Calculated properties

crystal  symmetry  theory  net spin moment [μB/atom]
ZnTiV(PO4)3  Cc  r2SCAN+U  0.11
Y4PuSe5  Immm  DFT-r2SCAN  0.00
Ba2BiMnSe5  Cmc2_1  r2SCAN+rVV10  0.44
YCo2In5  Immm  DFT-r2SCAN  0.00
CuCoO3  R-3  r2SCAN+U  0.00
RhCu3  Cmmm  DFT-r2SCAN  0.00
TlCr2V3S8  Cm  DFT-r2SCAN  0.29
RbFe2AuI8  C2/m  r2SCAN+U+rVV10  0.00
Cr2GeN  Cmcm  DFT-r2SCAN  0.00
Rb2Pu2O7  P2_1/c  r2SCAN+U  0.00
CoPdBr4  C2/c  r2SCAN+U+rVV10  0.00
Ta4FeNi  I422  DFT-r2SCAN  0.00
Cs2CeP2S7  C2  r2SCAN+rVV10  0.08
Sc6Cu2Zn  Immm  DFT-r2SCAN  0.00
CaNpP2  R-3m  DFT-r2SCAN  0.00
ordered Cs0.5Na0.5VBr4  R-3  r2SCAN+U+rVV10  0.33